Simulation summary

We ran r2SCAN + harmonic transition-state theory on an O vacancy near the interface of SiO2 on Si(110) (0.7 Å into the amorphous SiO2 from interface 1, total charge 0, reaction: Si-Si + H2 → Si-H + H-Si) (remark: one path at one site in one model; may include a change elsewhere in the stack; only H's modes are counted; no tunnelling; not checked against measurements) and found that its KIE (k<sub>H</sub>/k<sub>D</sub>) of the forward reaction at 125 °C is 2.3, its KIE (k<sub>H</sub>/k<sub>D</sub>) of the forward reaction at 400 °C is 2.1, its ratio of reverse rate constants for H and D, k<sub>r</sub>(H)/k<sub>r</sub>(D), at 125 °C is 2.4 and its ratio of reverse rate constants for H and D, k<sub>r</sub>(H)/k<sub>r</sub>(D), at 400 °C is 1.9.
When a regular (non-defect) O atom near the interface of an amorphous Al<sub>2</sub>O<sub>3</sub> overlayer on ZnO(11-20) (5.3 Å into the amorphous Al2O3 from interface 2, total charge +1, reaction: among the atoms of O-H, a step that breaks O-Al, Al-O, Al-O, Al-O and O-H and forms O-H, Al-O, Al-O, Al-O, Al-O and Al-O) is calculated with r2SCAN + harmonic transition-state theory (remark: one path at one site in one model; a more direct path may be much lower; HSE06 and r2SCAN have different tops; only H's modes are counted; no tunnelling; not checked against measurements), the KIE (k<sub>H</sub>/k<sub>D</sub>) of the forward reaction at 125 °C is 3.6, the KIE (k<sub>H</sub>/k<sub>D</sub>) of the forward reaction at 400 °C is 2.3, the ratio of reverse rate constants for H and D, k<sub>r</sub>(H)/k<sub>r</sub>(D), at 125 °C is 3.2 and the ratio of reverse rate constants for H and D, k<sub>r</sub>(H)/k<sub>r</sub>(D), at 400 °C is 2.1.